Computed values

Crystal	Theory	Remark	Vibrational zero-point correction to the saddle-point energy for permeation, measured from the free gas [eV]
one H2S molecule on free-standing monolayer h-BN with a four-atom hole (one N and its three neighbours) whose 6 rim atoms are replaced by O	r2SCAN+rVV10	-	0.127
lone H₂ molecule on substrate-free graphene with a C6 ring vacancy whose 6 perimeter carbon sites are occupied by nitrogen	r2SCAN+rVV10	the molecule can also react with the sheet	0.089
isolated NO molecule on defect-free, free-standing hexagonal bilayer SiO₂	r2SCAN+rVV10	-	0.051
one Xe atom on unsupported pristine single-layer graphene	r2SCAN+rVV10	bonds of the sheet break open	0.026